When KGeAs (space group P63mc, No. 186) is calculated with r2SCAN+rVV10, the hot-electron energy loss rate due to polar optical phonons is 0.160 eV/ps, the polar optical phonon (POP) emission time τ_em for hot electrons is 73.8 fs, the hot-carrier effective mass for electrons is 0.128 m_e, the energy relaxation rate of a hot hole from polar optical phonon (POP) scattering is 0.301 eV/ps, the hot-hole mean free time for polar phonon emission is 39.2 fs and the hot-carrier effective mass (holes) is 0.466 m_e.

We ran DFT (r2SCAN) on In3AsSe3 (space group R3m) and found that its hot-electron energy loss rate due to polar optical phonons is 0.424 eV/ps, its polar optical phonon (POP) emission time τ_em for hot electrons is 35.3 fs, its hot-carrier effective mass for electrons is 0.179 m_e, its energy relaxation rate of a hot hole from polar optical phonon (POP) scattering is 1.068 eV/ps, its hot-hole mean free time for polar phonon emission is 14.0 fs and its hot-carrier effective mass (holes) is 0.725 m_e.

When LiAsSe2 (space group Cc, No. 9) is calculated with DFT (r2SCAN), the hot-electron energy loss rate due to polar optical phonons is 1.144 eV/ps, the polar optical phonon (POP) emission time τ_em for hot electrons is 18.0 fs, the hot-carrier effective mass for electrons is 0.371 m_e, the energy relaxation rate of a hot hole from polar optical phonon (POP) scattering is 1.776 eV/ps, the hot-hole mean free time for polar phonon emission is 11.5 fs and the hot-carrier effective mass (holes) is 0.981 m_e.

We ran DFT (r2SCAN) on β-Cd(OH)2 and found that its hot-electron energy loss rate due to polar optical phonons is 11.228 eV/ps, its polar optical phonon (POP) emission time τ_em for hot electrons is 4.9 fs, its hot-carrier effective mass for electrons is 0.357 m_e and its inverse effective dielectric constant (1/ε_∞ − 1/ε_0) for carrier cooling is 0.1720.

We ran DFT (r2SCAN) on the potassium zinc arsenide KZnAs (space group P63/mmc, No. 194) and found that its hot-electron energy loss rate due to polar optical phonons is 0.373 eV/ps, its polar optical phonon (POP) emission time τ_em for hot electrons is 40.1 fs, its hot-carrier effective mass for electrons is 0.115 m_e and its inverse effective dielectric constant (1/ε_∞ − 1/ε_0) for carrier cooling is 0.0397.

When RbIrS2 (space group R3m) is calculated with DFT (r2SCAN), the hot-electron energy loss rate due to polar optical phonons is 0.447 eV/ps, the polar optical phonon (POP) emission time τ_em for hot electrons is 27.9 fs, the hot-carrier effective mass for electrons is 0.517 m_e, the energy relaxation rate of a hot hole from polar optical phonon (POP) scattering is 0.738 eV/ps, the hot-hole mean free time for polar phonon emission is 17.1 fs and the hot-carrier effective mass (holes) is 1.173 m_e.

When BaAg2Se2 (space group P-3m1) is calculated with r2SCAN+rVV10, the hot-electron energy loss rate due to polar optical phonons is 0.491 eV/ps, the polar optical phonon (POP) emission time τ_em for hot electrons is 22.7 fs, the hot-carrier effective mass for electrons is 0.180 m_e, the energy relaxation rate of a hot hole from polar optical phonon (POP) scattering is 1.103 eV/ps, the hot-hole mean free time for polar phonon emission is 10.1 fs and the hot-carrier effective mass (holes) is 0.808 m_e.

When NaGeAs (space group P63mc, No. 186) is calculated with DFT (r2SCAN), the hot-electron energy loss rate due to polar optical phonons is 0.325 eV/ps, the polar optical phonon (POP) emission time τ_em for hot electrons is 37.4 fs, the hot-carrier effective mass for electrons is 0.276 m_e, the energy relaxation rate of a hot hole from polar optical phonon (POP) scattering is 0.422 eV/ps, the hot-hole mean free time for polar phonon emission is 26.9 fs and the hot-carrier effective mass (holes) is 0.465 m_e.

We ran r2SCAN+rVV10 on the sodium cadmium selenide Na2CdSe2 (space group Cmc21, No. 36) and found that its hot-electron energy loss rate due to polar optical phonons is 1.218 eV/ps, its polar optical phonon (POP) emission time τ_em for hot electrons is 12.4 fs, its hot-carrier effective mass for electrons is 0.210 m_e, its energy relaxation rate of a hot hole from polar optical phonon (POP) scattering is 3.541 eV/ps, its hot-hole mean free time for polar phonon emission is 4.2 fs and its hot-carrier effective mass (holes) is 1.378 m_e.